- a-InGaZnO4, O atom (bonded to 1 In and 2 Ga; 2.57 Å from the defect) at interstitial H (charge -1; as H on metal; nearest metals Zn at 1.7 Å, Ga at 1.9 Å, In at 3.0 Å, In at 3.3 Å and Zn at 3.4 Å): HSE06 on r²SCAN geometries (remark: such values missed their lab check; a learned potential made the glass; usually not the lowest form at this charge) ¹⁷O quadrupolar coupling constant C_Q 6.03 MHz